{"formula": "V3Tc2", "sg": "I4/mmm", "xc": "r²SCAN", "ρ [g/cc]": 8.58, "energy relative to the most stable decomposition products [meV atom⁻¹]": -4, "atomisation energy per atom [eV per atom]": 5.73, "DOS at the Fermi level [per eV per atom]": 0.40}
{"formula": "Mo3S8", "sg": "#156", "xc": "DD-r2SCANH with spin-orbit coupling", "calculated electronic band gap [eV]": 1.91}
{"formula": "TaCu2AgTe4", "sg": "#111", "xc": "r²SCAN", "ρ [g/cc]": 6.72, "energy relative to the most stable decomposition products [meV atom⁻¹]": -5, "atomisation energy per atom [eV per atom]": 3.78}
{"formula": "HfTiFe2", "sg": "P4/mmm", "case": "(111) surface, sites: 2", "xc": "RPA, on RPBE's structures", "adsorption energy of CO in the random phase approximation [eV]": -2.50}
{"formula": "PdLa8Ge5", "sg": "#82", "xc": "r²SCAN", "shear modulus G [GPa]": 25, "Young modulus [GPa]": 64}
{"formula": "MgCoAlO4", "sg": "Imma", "xc": "r²SCAN", "average volume per atom [Å^3/atom]": 9.4}
{"formula": "Zn7CoSe8", "sg": "F-43m", "xc": "r²SCAN", "maximum atomic magnetic moment μ_max [μB]": 2.39, "spontaneous magnetization [T]": 0.00, "FM stabilisation energy against the most favourable competing order [meV per magnetic atom]": -23}
{"formula": "Al4InNa3K2Rb6F24", "sg": "#8", "xc": "r²SCAN", "depth of the hole polaron level [eV]": 4.17, "self-trapped hole (STH) binding energy [eV]": 2.02}
{"formula": "tetragonal β-bismuth oxide", "xc": "r2SCAN+rVV10", "ΔE_f [eV per atom]": -1.33, "experimental value": "Bi2O3 (P21/c): formation enthalpy = -138 kcal/mol, or -1.2 eV/atom (298 K)"}
{"formula": "RbTmHfSe4", "sg": "P-1", "xc": "r2SCAN+rVV10", "shear modulus G [GPa]": 18, "Young modulus [GPa]": 45}
{"formula": "Al2Si2O7", "sg": "#14", "xc": "r²SCAN", "ΔE_f [eV per atom]": -3.10, "experimental value": "Al2Si2O7 (phase not stated): formation enthalpy = -767.5 kcal/mol, or -3.026 eV/atom (298 K)"}
{"formula": "Zn2PbAg3O6", "sg": "#12", "xc": "r2SCANh", "total magnetic moment per atom [μB/atom]": 0.08}
{"formula": "Pt2Ti4N3", "sg": "P-3m1", "xc": "r²SCAN", "ΔE_f [eV per atom]": -1.54}
{"formula": "Al3Ir4Li", "sg": "#139", "xc": "r2SCAN+rVV10", "calculated electronic band gap [eV]": 0.00}
{"formula": "Ti2Zr3Si3", "sg": "#62", "xc": "r²SCAN", "calculated electronic band gap [eV]": 0.00}
{"formula": "Bi8W44Zr8Cs", "sg": "#123", "xc": "GGA-PBEsol", "calculated electronic band gap [eV]": 0.00}
{"formula": "Rh2Ir2Si3As", "sg": "Pc", "xc": "r²SCAN", "bulk elastic modulus [GPa]": 208}
{"formula": "AlCuF6", "sg": "#14", "xc": "r2SCAN+rVV10", "maximum atomic magnetic moment μ_max [μB]": 1.18, "spontaneous magnetization [T]": 0.00, "FM stabilisation energy against the most favourable competing order [meV per magnetic atom]": -88}
{"formula": "Cd2Pd5Th", "sg": "#123", "case": "(113) slab", "xc": "RPBE", "surface energy γ [J/m2]": 0.96}
{"formula": "Au4Ir15Ni8", "sg": "#12", "xc": "r²SCAN", "shear modulus G [GPa]": 116, "Young modulus [GPa]": 303}
{"formula": "Al39Ti19Zr2", "sg": "#25", "xc": "r²SCAN", "bulk elastic modulus [GPa]": 117}
{"formula": "Sr3TeSe2", "sg": "#164", "xc": "r2SCAN+rVV10", "shear modulus G [GPa]": 28, "Young modulus [GPa]": 69}
{"formula": "Ni3TeO6", "sg": "Ia-3", "xc": "r²SCAN", "ρ [g/cc]": 6.22, "energy relative to the most stable decomposition products [meV atom⁻¹]": 37, "atomisation energy per atom [eV per atom]": 4.47}
{"formula": "InBeMgLiTe4", "sg": "#82", "xc": "HSE06", "calculated minimum vertical gap between the valence and conduction bands [eV]": 2.78, "calculated band gap with SOC [eV]": 2.24}
{"formula": "Mo3ScN6", "sg": "#193", "case": "(11-20) slab", "xc": "r²SCAN", "surface energy γ [J/m2]": 2.72}
{"formula": "ZnHf", "sg": "#221", "xc": "GGA-PBEsol", "ΔE_f [eV per atom]": -0.22}
{"formula": "V8NbSn2GdO28", "sg": "#2", "xc": "r²SCAN", "shear modulus G [GPa]": 28, "Young modulus [GPa]": 55}
{"formula": "ZnCu2GeTeS3", "sg": "#8", "xc": "r2SCAN+rVV10", "ΔE_f [eV per atom]": -0.44}
{"formula": "Ni3CuAs8O16", "sg": "#21", "xc": "r²SCAN", "ρ [g/cc]": 4.69, "energy relative to the most stable decomposition products [meV atom⁻¹]": 6, "atomisation energy per atom [eV per atom]": 4.31}
{"formula": "Ti3Te2O12", "sg": "#149", "xc": "r²SCAN", "bulk elastic modulus [GPa]": 129}
{"formula": "ScH2Br", "sg": "#14", "case": "V_Sc^×, under scandium-rich conditions", "xc": "r²SCAN", "formation energy [eV]": 4.80}
{"formula": "YLuCl6", "sg": "#148", "xc": "HSE06", "calculated electronic band gap [eV]": 6.06}